## Sn₂GeSeTe₂ (#156)
rSCAN results
remark: doubtful: it includes the strain energy of another functional's geometry
formation enthalpy: -0.22 eV/atom

## BaSrMo₂O₆ (#225)
PBE results
remark: doubtful: it includes the strain energy of another functional's geometry
formation enthalpy: -2.51 eV/atom

## NbTi₂VO₈ (#35)
revPBE results
remark: doubtful: it includes the strain energy of another functional's geometry
formation enthalpy: -2.75 eV/atom

## Si₇C₃Ge₄ (#160)
PET-MAD-S 1.6 (machine-learned potential) results
formation enthalpy: 0.29 eV/atom